DFT results

PET-MAD (a learned potential) run on Σ5(100) twist grain boundary in Cu with substitutional S at the compressed site finished: segregation energy normalised per defect = 0.0563 eV, γGB = 0.849 J/m², excess volume Vex = 0.724 Å